PBE+D3(BJ) run on AsF6Rb [R-3, no. 148] finished: volume = 16.5 Å³/atom